DFT results

| Crystal | Space group | Theory | V/N [Å³/atom] |
|---|---|---|---|
| ordered MoS1.5Se0.5 | Pmm2 | PET-MAD-S 1.6+D3(BJ) (machine-learned potential) | 18.5 |